Na2YScSe4 (space group P2/m)
functional: DFT (r2SCAN)
static dielectric constant: 14.7

Ac4AsPH4Br2 (space group C2/m)
functional: DFT (LDA)
formation energy: -1.38 eV per atom

tetragonal FeNi2HgN (space group P4/mmm)
functional: DFT (r2SCAN)
remark: doubtful: two programs disagree under PBEsol
density of states within about 0.2 eV of the Fermi level: 0.430 states/eV per atom
spin polarisation near the Fermi level: -21.58 %

orthorhombic VZn3 (space group Cmcm)
functional: WC
density of states within about 0.2 eV of the Fermi level: 0.596 states/eV per atom
spin polarisation near the Fermi level: -20.20 %
largest spin moment on one atom: 0.617 μB

tetragonal NbV2Rh3 (space group P4/mmm)
functional: DFT (PBEsol)
bulk modulus: 252 GPa

rhombohedral ordered CsKS0.5Se0.5 (space group R3m)
functional: DFT (r2SCAN)
volume: 42.5 Å³ per atom

trigonal Pb2NiF6 (space group P-3), on the lattice of Sn2NiF6
functional: rVV10
calculated band gap: 1.68 eV

Hf2TiZr6Ag3 (space group Cmmm), +3% biaxial strain in the (001) plane
functional: SevenNet-l3i5 (machine-learned potential)
volume: 21.4 Å³ per atom

CaMgZnAl (space group F-43m)
functional: DFT (LDA)
elastic constant C44: 52.13 GPa
Poisson's ratio (Hill average): 0.234
longitudinal speed of sound in a polycrystal: 5.347 km/s
transverse speed of sound in a polycrystal: 3.149 km/s
elastic Debye temperature: 384.6 K

monoclinic ordered Sn0.5Ge0.5S0.25Se0.75 (space group Pm)
functional: rev-vdW-DF2
electron effective mass: 0.35 electron masses

CaPd2Zn2 (space group I4/mmm)
functional: hybrid DFT (HSE06)
lowest optical phonon at the zone centre (negative if imaginary): 75.58 cm⁻¹

HgZnS2 (space group P3m1)
functional: hybrid DFT (HSE06)
lattice constant a: 3.995 Å
lattice constant c: 13.24 Å
density: 5.991 g/cm³
mean distance to the nearest neighbour: 2.421 Å